Within transition-state theory with Eckart tunneling on PW6B95-D3(BJ)//ωB97X-D3(BJ), the bimolecular gas-phase exchange CoCl$_{2}$ + SiH(CH$_{3}$)$_{3}$ → CoHCl + SiCl(CH$_{3}$)$_{3}$ (remark: not checked against measurements) is found to have a log₁₀ of the rate coefficient in cm³ molecule⁻¹ s⁻¹ at 100 °C in the high-pressure limit of -20.1, a log₁₀ of the rate coefficient in cm³ molecule⁻¹ s⁻¹ at 200 °C in the high-pressure limit of -18.7, a log₁₀ of the rate coefficient in cm³ molecule⁻¹ s⁻¹ at 300 °C in the high-pressure limit of -17.8 and a log₁₀ of the rate coefficient in cm³ molecule⁻¹ s⁻¹ at 400 °C in the high-pressure limit of -17.2.
a Ga dangling bond (backed by three As) near the interface of HfO2 on GaAs(110) (1.0 Å into the GaAs from interface 2, the lower (110) face of GaAs against HfO2, total charge 0, reaction: Ga• + HCl → Ga-Cl + H) was studied in r2SCAN+rVV10 (remark: one path at one site in one model; the released atom ends up bonded, not free; not checked against measurements), where its barrier for the forward reaction equals 0.17 eV, its E$_{a}$,rev equals 1.24 eV and its energy of reaction (final minus initial state) equals -1.06 eV.
Within r2SCAN+rVV10, the etch step (*Ge)GeF3 + H2O(g) → *GeH + GeF3(OH)(g) (H2O breaking the last Ge-Ge back bond; once the site has reacted with 2 HF) on hydrogen-terminated germanium (110) with one Ge-H bond per top-layer atom (A$_{cell}$ = 1.36 nm²) (remark: its k-points omit Γ, so the gap may be too wide; may include the relief of strain in an etched pit; other bonds change too) is found to have a calculated thin-slab E$_{gap}$ incl. surface states after reaction and desorption of any volatile product of 2.18 eV.
Within PBEsol on HSE06 geometries, a fluorine–titanium defect pair ($\mathrm{F_{O}}$–$\mathrm{Ti_{Zr}}$) in monoclinic zirconium(IV) oxide (charge -1, spin 1, on the O site with 3 Zr at a mean 2.09 Å, about C1 symmetry, nucleus: Ti with 6 O at 2.14 to 2.29 Å and 1 F at 2.20 Å, part of the defect and with the most spin) (remark: transition-metal guests' couplings missed their lab check; the orbital term is left out, and may be large) is found to have a ⁴⁷Ti anisotropic hyperfine coupling b (A∥ = a + 2b) of -2.43 MHz.
A tellurium–vacancy defect pair ($\mathrm{Te_{P}}$–$\mathrm{V_{Ga}}$) in zinc-blende gallium monophosphide (energetically preferred configuration in each charge state) was studied in HSE06 (remark: it may have changed its form; not checked against measurements), where its ε(-1/-2) − E$_{VBM}$ at -2% (001) biaxial strain, lowest-energy orientation equals 0.786 eV.
Within r2SCAN, a Zn atom (bonded to 4 O; 2.86 Å from the defect) at interstitial H (charge -1; as a hydroxyl; nearest metals Ga at 2.3 Å, Zn at 2.6 Å, Ga at 2.6 Å, In at 2.8 Å and Zn at 2.9 Å) in amorphous In-Ga-Zn-O (In:Ga:Zn = 1:4:1) (remark: not checked against measurements; a learned potential made the glass; metals trap two of the electrons, and in HSE06 such forms are almost never as stable as charge +1; includes a lasting rearrangement of the glass; without the cell's charged background, about 0.2 eV higher per unit of positive charge; with the core hole its sign may differ) is found to have a Zn 1s BE shift (initial state only) vs. mean Zn BE of the defect-free film of 0.10 eV and an initial-state Zn 1s core-level binding energy shift relative to the same atom in the defect-free structure of 0.16 eV.
Within r2SCAN with a full core hole, an O atom (of a hydroxyl; neighbours Ga at 1.93 Å (which has 5 O), Ga at 1.93 Å (4 O); H at 0.970 Å; 0.97 Å from the defect) at interstitial H (charge +1; as a hydroxyl; nearest metals Ga at 2.5 Å, Ga at 2.5 Å, Zn at 2.9 Å, In at 3.0 Å and In at 4.0 Å) in amorphous In-Ga-Zn-O (In:Ga:Zn = 1:2:1) (convolved with a 1 eV broadening function, energies calibrated on the observed peak of ZnO) (remark: such values missed their lab check; a learned potential made the glass; includes a lasting rearrangement of the glass) is found to have an O K-edge XANES onset energy at σ = 0.25 Mb of 534.11 eV, a centroid energy of the O K-edge absorption spectrum between 528 and 548 eV of 539.31 eV, an E$_{peak}$ (O K-edge XAS, peak 1 of 2) of 536.2 eV and an energy of the 2nd of 2 peaks in the O K-edge XANES of 539.0 eV.
A surface As atom (bonded to 3 Ga, and to W of the adsorbate; 0.3 Å below the adsorbate-free surface's top heavy atom) beside the adsorbed product of the step WF6 → WF5* + F* on clean GaAs(110) surface (adsorption density 0.74 nm⁻²) was studied in PBEsol ΔSCF on r2SCAN+rVV10 geometries (remark: its lab check passed, but had no case like this; the product may have lower forms; less sure, as electrons probably drifted into a level that the hole pulls down), where its E$_{B}$(As 3d5/2) − E$_{B}$(substrate As 3d5/2) equals 0.24 eV.